film of hexagonal WC (10-11) on hexagonal Hf5Al3N (10-10) | r²SCAN+rVV10 | work of separation: 3.92 J/m² | shortest distance across: 2.06 Å | contact potential: -0.536 eV